Calculated properties

1. Fm-3m NaCl(100) on Pm-3m LaAlO3(100), fit 2: r2SCAN+rVV10 with HSE06 band edges hole barrier from the film into the substrate -0.415 eV, electron barrier from the substrate into the film 1.40 eV